DFT results

| compound | space group | system | method | remark | result |
|---|---|---|---|---|---|
| Ca1 Hf1 O8 V2 | I4̄m2 | at a temperature of 300 K | r2SCAN | - | median free path (heat carriers) 19 nm; median speed (heat carriers) 3.0 km/s; median lifetime (heat carriers) 5.0 ps |
| Hf5 Si3 | P6₃/mcm | at a temperature of 300 K | r2SCAN | - | median speed (heat carriers along the worst direction) 1.9 km/s; median lifetime (heat carriers along the worst direction) 62 ps |
| PbZrS3 | Pnma | electrons | r2SCAN + SOC | - | highest power factor over relaxation time (300 K) 18 ×10¹⁰ W/(m K² s); highest power factor over relaxation time (600 K) 34 ×10¹⁰ W/(m K² s); highest power factor over relaxation time (900 K) 45 ×10¹⁰ W/(m K² s) |
| S1 Se2 Y2 | Cmcm | - | r2SCAN | - | mean phonon frequency (Y) 136 cm-1; mean phonon frequency (Se) 134 cm-1; mean phonon frequency (S) 245 cm-1 |
| Pt1 Sn1 Y1 | P6̄2m | - | r2SCAN | - | mean on site force constant (Y) 105 N/m; mean on site force constant (Pt) 109 N/m; mean on site force constant (Sn) 135 N/m |
| P2 Sr2 Zn1 | Cmc2₁ | - | r2SCAN and r2SCAN+rVV10 | - | static dielectric constant 16.7 |
| Sr2ZnBiSb | Cmc21 | - | r2SCAN+rVV10 | - | vibrational free energy (50 K) 17 meV/atom; vibrational free energy (100 K) 10 meV/atom; vibrational free energy (200 K) -20 meV/atom; vibrational free energy (298 K) -62 meV/atom; vibrational free energy (600 K) -235 meV/atom; vibrational free energy (1000 K) -525 meV/atom |
| V23C6 | Fm-3m | - | r2SCAN | - | rms displacement along one axis at 298 K (V) 0.063 Å; rms displacement along one axis at 298 K (C) 0.068 Å |
| Ta4CuGe | I422 | - | r2SCAN | - | resistivity at 300 K 42.0 μΩ cm |
| Al5 In3 O12 | Ia3̄d | at a temperature of 300 K | r2SCAN | - | frequency below which heat is carried in 100 nm grains (50%) 62 cm-1; frequency below which heat is carried in 100 nm grains (90%) 375 cm-1 |
| orthorhombic YFeO3 | Pnma | at 600 K | r2SCAN+U | - | frequency below which heat is carried (50%) 75 cm-1; frequency below which heat is carried (90%) 289 cm-1 |
| Al1 In1 Se6 Zn3 | R3 | - | r2SCAN and r2SCAN+rVV10 | - | static dielectric constant 9.4 |
| Mg2 O4 V1 | I4₁/amd | - | r2SCAN+U | - | thermal pressure at 300 K (a) 3.5 MPa/K; thermal pressure at 300 K (b) 3.5 MPa/K; thermal pressure at 300 K (c) 3.1 MPa/K |
| Ag1 O6 Se2 Sr1 | C2/c | at a temperature of 600 K | r2SCAN | - | frequency below which heat is carried in 100 nm grains (50%) 47 cm-1; frequency below which heat is carried in 100 nm grains (90%) 161 cm-1 |
| ZrNi2Si2 | I4/mmm | - | r2SCAN | - | mean phonon frequency (Zr) 150 cm-1; mean phonon frequency (Ni) 206 cm-1; mean phonon frequency (Si) 355 cm-1 |
| arsenic oxide trifluoride (AsOF₃) | P1 | - | r2SCAN and r2SCAN+rVV10 | - | static dielectric constant 4.5 |
| Al1 F6 In1 V1 | P312 | at a temperature of 300 K | r2SCAN+U | - | lattice thermal conductivity within one 100 nm grain (a) 1.6 W/(m K); lattice thermal conductivity within one 100 nm grain (b) 1.6 W/(m K); lattice thermal conductivity within one 100 nm grain (c) 0.49 W/(m K) |
| K3AuSe2 | R-3c | - | r2SCAN+rVV10 and r2SCAN | - | strongest infrared line 140 cm-1; strongest infrared line's intensity 166 km/mol; total infrared intensity 503 km/mol; highest polar longitudinal frequency 252 cm-1 |
| LiTcO₄·3H₂O | P6₃mc | - | r2SCAN+rVV10 | - | vibrational free energy (50 K) 169 meV/atom; vibrational free energy (100 K) 167 meV/atom; vibrational free energy (200 K) 159 meV/atom; vibrational free energy (298 K) 146 meV/atom; vibrational free energy (600 K) 77 meV/atom; vibrational free energy (1000 K) -59 meV/atom |
| Rb2WCl6 | C2/m | - | HSE06 | - | electronic permittivity 3.04; refractive index 1.74; birefringence 0.017; reflectance below the gap 0.074; electronic polarisability 23.7 Å³ per formula unit |
| Cu1 Ga5 Se8 | P4̄2m | at a temperature of 300 K | r2SCAN | - | lattice thermal conductivity (a) 7.3 W/(m K); lattice thermal conductivity (b) 7.3 W/(m K); lattice thermal conductivity (c) 4.8 W/(m K) |
| La2AgGaS5 | Cmc21 | - | r2SCAN | - | elastic constant (C44) 23.5 GPa; elastic constant (C55) 39.0 GPa; elastic constant (C66) 31.1 GPa |
| hafnium tritelluride (HfTe₃) | P2₁/m | at a temperature of 600 K | r2SCAN+rVV10 | - | cubic forces at classical thermal displacements percent of harmonic 26; four phonon percent of heat carrying phonons scattering 9; tunnelling percent of conductivity 5 |
| Ba2MnGe2O7 | P-421m | at 300 K | r2SCAN+U | - | lattice thermal conductivity (a) 2.0 W/(m K); lattice thermal conductivity (b) 2.0 W/(m K); lattice thermal conductivity (c) 1.6 W/(m K) |
| 1T-SnSe2 | P-3m1 | holes | r2SCAN + SOC | The undoped crystal's own electrons and holes change the coefficient by 10 μV/K or more up to 10¹⁸ per cm³ at 600 K and up to 10¹⁹ at 900 K, and the second set's often at heavier doping and lower temperature too. Those values, of which some even have their sign reversed, hang on the gap, and on giving electrons and holes the same relaxation time. r2SCAN usually makes a gap too narrow. HSE06 gives these bands a gap of 1.21 eV | Seebeck coefficient at 900 K (doping 1e+18 per cm³) -164 μV/K; Seebeck coefficient at 900 K (doping 1e+19 per cm³) 475 μV/K; Seebeck coefficient at 900 K (doping 1e+20 per cm³) 398 μV/K; Seebeck coefficient at 900 K (doping 1e+21 per cm³) 213 μV/K |
| Na2 O6 Pt1 Te1 | P3̄1c | at a temperature of 600 K | r2SCAN | - | lattice thermal conductivity within one 100 nm grain (a) 4.6 W/(m K); lattice thermal conductivity within one 100 nm grain (b) 4.6 W/(m K); lattice thermal conductivity within one 100 nm grain (c) 1.1 W/(m K) |
| brucite magnesium dihydroxide | - | - | r2SCAN+rVV10 | - | calculated least direct gap 5.25 eV |
| Mn2 Mo3 O8 | P6₃mc | - | r2SCAN+U and HSE06 | - | highest polar longitudinal frequency 829 cm-1 |
| Cs3 K1 O8 Tc2 | C2/m | - | r2SCAN | has imaginary modes | most imaginary phonon frequency -231 cm-1 |
| As3 Br1 Hg2 | C2/c | valence-band holes | HSE06 + SOC | - | Seebeck coefficient at 600 K (doping 1e+18 per cm³) 639 μV/K; Seebeck coefficient at 600 K (doping 1e+19 per cm³) 441 μV/K; Seebeck coefficient at 600 K (doping 1e+20 per cm³) 254 μV/K; Seebeck coefficient at 600 K (doping 1e+21 per cm³) 117 μV/K |
| Ba1 O6 W1 Zr1 | P3̄1c | - | r2SCAN | - | static dielectric constant 17.5 |
| copper germanium telluride (Cu₂GeTe₃) | Imm2 | valence-band holes | r2SCAN + SOC | The undoped crystal's own electrons and holes change the coefficient by 10 μV/K or more up to 10²¹ per cm³ at 300 K, up to 10²¹ at 600 K and up to 10²¹ at 900 K, and the second set's often at heavier doping and lower temperature too. Those values, of which some even have their sign reversed, hang on the overlap, and on giving electrons and holes the same relaxation time. r2SCAN can close a real gap | highest power factor over relaxation time (300 K) 2.1 ×10¹⁰ W/(m K² s); highest power factor over relaxation time (600 K) 7.4 ×10¹⁰ W/(m K² s); highest power factor over relaxation time (900 K) 13 ×10¹⁰ W/(m K² s) |